Simulation summary

Hf2Zr2VSe10 (space group C2/m), sheet, 1 layer by DFT-r2SCAN -> electron work function 5.89 eV
wolframite-type MgWO4, Ni_Mg, on 1 of 8 sublattice sites by PBEsol+DMFT -> largest screened d-shell local moment in the paramagnetic phase 1.856 Bohr magnetons, maximum equal-time d-shell moment 1.899 Bohr magnetons